Calculated properties

At the PBE+D3(BJ) level, AsBrPbSr [Pmm2] (remark: doubtful) shows a mean electron effective mass of 0.74 electron masses.